Computed values

r²SCAN run on Sc2TiSnO7 (Cm) finished: lowest q = 0 optical phonon frequency ν_opt (minus sign if imaginary) = 86.23 1/cm, relative permittivity εr (electronic contribution, averaged over directions) = 3.884, mean long-wavelength refractive index = 1.971
r²SCAN run on PbMg3TeSSe2 (No. 8) finished: lowest q = 0 optical phonon frequency ν_opt (minus sign if imaginary) = 57.25 1/cm, relative permittivity εr (electronic contribution, averaged over directions) = 5.596, mean long-wavelength refractive index = 2.366
rev-vdW-DF2 run on LiNbOsSn intermetallic (No. 216) finished: lowest q = 0 optical phonon frequency ν_opt (minus sign if imaginary) = 165.9 1/cm
MEAM (force field) run on VNi intermetallic (No. 11), -0.8% [010] uniaxial strain finished: lowest q = 0 optical phonon frequency ν_opt (minus sign if imaginary) = 163.4 1/cm
r²SCAN run on sodium silver indium chloride NaAg2InCl6 (No. 146), biaxial ε∥ = -3%, (0001) plane finished: lowest q = 0 optical phonon frequency ν_opt (minus sign if imaginary) = 42.66 1/cm, relative permittivity εr (electronic contribution, averaged over directions) = 3.405, mean long-wavelength refractive index = 1.845
r²SCAN run on PdAg5 intermetallic (No. 65) finished: lowest q = 0 optical phonon frequency ν_opt (minus sign if imaginary) = 96.47 1/cm
r2SCAN+D3(BJ) run on SbI3Br2Cl6 (No. 2), under 4.5 GPa finished: lowest q = 0 optical phonon frequency ν_opt (minus sign if imaginary) = 59.39 1/cm
PET-OMat-S (machine-learned potential) run on TaNbCN (Pmma) finished: lowest q = 0 optical phonon frequency ν_opt (minus sign if imaginary) = 128.5 1/cm